DFT results

| Crystal | System | Method | Remark | Result |
|---|---|---|---|---|
| the reaction SiH3CH3* → CH3* + SiH3* on Si-terminated NbSi2(10-12) precovered with 5.2 I per nm² | 1.53 nm² cell | harmonic transition-state theory on optB88-vdW//rev-vdW-DF2 | the same calculation in rev-vdW-DF2 missed its lab check on clean surfaces' barriers; the layer rearranges into a higher form than its reference, and a lower one may exist; an adsorbed state may be short-lived; the surface itself rearranges; a lower path, on which other bonds change too, may exist | log10 of the backward rate constant in s⁻¹ (300 °C, per site at unit coverages) -11.7 |
| reaction Al(CH3CH(CH2)CH3)3* → Al(CH3CH(CH2)CH3)2* + CH3CH(CH2)CH3* on Al-terminated D023-ZrAl3(110) | - | harmonic transition-state theory on RPBE//rev-vdW-DF2 | no saddle, as the path falls straight to the products; a reactant or product has no intact minimum | log10 of the backward rate constant in s⁻¹ (300 °C, per site at unit coverages) 7.2 |
| the reaction Ir(cyclo[CCH2CH2CHCHCH2CH2CH])* → Ir* + cyclo[CCH2CH2CHCHCH2CH2CH]* on Ir(111) precovered with 3.9 N per nm² | 1.03 nm² cell | harmonic transition-state theory on r2SCAN+rVV10//rev-vdW-DF2 | the same calculation in rev-vdW-DF2 missed its lab check on clean surfaces' barriers; the layer rearranges into a higher form than its reference, and a lower one may exist; a lower path may have been missed; DFT didn't follow the whole path; the saddle is mainly another motion than the bond's breaking | log10 of the backward rate constant in s⁻¹ (300 °C, per site at unit coverages) 0.6 |
| the reaction Al(CH3)2* → Al(CH3)* + CH3* on Pt(111) | - | harmonic transition-state theory on rev-vdW-DF2 | this method missed its lab check on barriers; no saddle, as the path falls straight to the products; a reactant or product has no intact minimum | log10 of the backward rate constant in s⁻¹ (300 °C, per site at unit coverages) 8.1 |
| reaction HCl* → Cl* + H* on Ru/Si-terminated CsCl-type RuSi(110) precovered with 6.2 P per nm² | lateral cell area: 0.97 nm² | harmonic transition-state theory on r2SCAN+rVV10//rev-vdW-DF2 | the same calculation in rev-vdW-DF2 missed its lab check on clean surfaces' barriers; the surface itself rearranges | log10 of the backward rate constant in s⁻¹ (300 °C, per site at unit coverages) 6.7 |
| reaction AlCpCl* → AlCl* + (Cp)* on Al/Ru-terminated RuAl(110) | - | harmonic transition-state theory on optB88-vdW//rev-vdW-DF2 | the same calculation in rev-vdW-DF2 missed its lab check on barriers | log10 of the backward rate constant in s⁻¹ (300 °C, per site at unit coverages) 9.2 |
| step in which adsorbed MoCl4 and adsorbed SiCl3 react to give adsorbed MoCl3 and adsorbed SiCl4 on Si-terminated Mo5Si3(110) | - | harmonic transition-state theory on optB88-vdW//rev-vdW-DF2 | the same calculation in rev-vdW-DF2 missed its lab check on barriers; close to its periodic image, so may depend on the cell's size; the barrier may be far too high, as the path may not begin at the reactant's lowest pose; the path's real top is probably higher; only an estimate, as no saddle converged | log10 of the backward rate constant in s⁻¹ (300 °C, per site at unit coverages) -3.2 |
| reaction Ru(chd)(CO)2* → Ru(chd)(CO)* + CO* on Ru(10-15) | chd: 1,3-cyclohexadiene | harmonic transition-state theory on rev-vdW-DF2 | this method missed its lab check on barriers; an adsorbate's ring lies on the surface, and has nearly left its metal | log10 of the backward rate constant in s⁻¹ (300 °C, per site at unit coverages) 10.8 |
| the reaction NiCl2* → NiCl* + Cl* on Al/Ni-terminated NiAl(110) precovered with 12.8 H per nm² | 0.94 nm² cell | harmonic transition-state theory on RPBE//rev-vdW-DF2 | the barrier may be too high, as the path starts above the reactants' lowest state; the saddle has no imaginary mode on a rigid slab; the layer rearranges into a higher form than its reference, and a lower one may exist | log10 of the backward rate constant in s⁻¹ (300 °C, per site at unit coverages) 8.0; log10 of the reaction probability per collision from the gas (300 °C, if the layer doesn't block it) 0.0 |
| the reaction Al(CH3)3* → Al(CH3)2* + CH3* on Al/Rh-terminated RhAl(110) precovered with 7.9 CH3 per nm² | 1.01 nm² cell | harmonic transition-state theory on r2SCAN+rVV10//rev-vdW-DF2 | the same calculation in rev-vdW-DF2 missed its lab check on clean surfaces' barriers; the barrier may be too high, as the path starts above the reactants' lowest state | log10 of the backward rate constant in s⁻¹ (300 °C, per site at unit coverages) 7.2; log10 of the reaction probability per collision from the gas (300 °C, if the layer doesn't block it) -12.0 |
| decomposition of adsorbed HCOOH to adsorbed HCO and adsorbed OH on Mo(110) with 5.3 preadsorbed I atoms per nm² | lateral cell area: 1.12 nm² | harmonic transition-state theory on RPBE//rev-vdW-DF2 | the layer rearranges into a higher form than its reference, and a lower one may exist | log10 of the backward rate constant in s⁻¹ (300 °C, per site at unit coverages) 0.7 |
| reaction Si2H6* → 2 SiH3* on Si-terminated tetragonal WSi2(112) precovered with 14.5 Si per nm² | lateral cell area: 1.24 nm² | harmonic transition-state theory on r2SCAN+rVV10//rev-vdW-DF2 | the same calculation in rev-vdW-DF2 missed its lab check on clean surfaces' barriers; the surface itself rearranges; the layer rearranges into a lower form than its reference; the search may have missed a lower arrangement of the layer | log10 of the backward rate constant in s⁻¹ (300 °C, per site at unit coverages) -12.1 |